Computed values

compound & case & theory & remark & solute segregation energy from the preferred site in bulk copper (negative for binding) [eV] \\
\hline
migration of sulfur in the plane of the coincidence interface between Cu(111) and the N-terminated (111) face of TiN & 4:3 lattice match, 30° rotation, strains of -2.4% and -2.4% in TiN & RPBE & the same calculation in r2SCAN missed its lab check; an idealized interface & -0.18 \\